First-principles data

orthorhombic MoTi(010) surface [Pmmn, No. 59], 11.0 Å thin film by DFT-HSE06 → calculated E_gap 0.00 eV
TlSe-type In0.5Ga0.5Se(100) surface, 12.2 Å thin film by HISS → calculated E_gap 0.00 eV